1. orthorhombic Al2 In5 N2 P5 (space group Imm2), neutral In_Al defect (next to 4 P), supercell size: 28 atoms: revPBE0 calculated width of the largest electronic gap close to EF 1.222 eV, calculated energy gap between occupied and unoccupied states 1.222 eV